According to MACE-MPA-0 (machine-learned potential), a neutral Ca-on-Pd antisite (site 3 of 4) in Ca2Pd7GaP3 [I-4m2] (26-atom cell, from the pure elements) has a formation energy of 0.16 eV.
According to GGA-PBEsol, a neutral Si vacancy in Cs2SiS3 [C2/m] (36-atom cell, from the pure elements) has a formation energy of 4.23 eV.
According to PET-OMat-S (machine-learned potential), a neutral In_i center in Hf4InTe8 [R-3m] (26-atom cell, from the pure elements) has a formation energy of 0.36 eV.
According to HSE, a neutral V_Hf center (4-fold site) in Hf5Sb3 [Fmmm] (32-atom cell, Hf-rich) (remark: doubtful: it includes the strain energy of another functional's geometry) has a formation energy of 1.21 eV.
According to r²SCAN, a neutral V_Nb center (site 4 of 5) in Nb11W [Immm] (36-atom cell, Nb-rich) has a formation energy of 2.87 eV.
According to HSE, a neutral V_Al center (next to 6 Al, 3 Cu and 3 Nb) in NbMoCu2Al8 [P312] (36-atom cell, from the pure elements) (remark: doubtful: it includes the strain energy of another functional's geometry) has a formation energy of 0.84 eV.
At the GGA-PBEsol level, a neutral Ni-on-Al antisite in Hf4NiAl [P4/mcc] (24-atom cell, from the pure elements) shows a formation energy of 0.15 eV.
According to PET-OMat-S (machine-learned potential), a neutral V_Mn center in MnAu7 [I4/mmm] (32-atom cell, Au-rich) has a formation energy of 0.14 eV.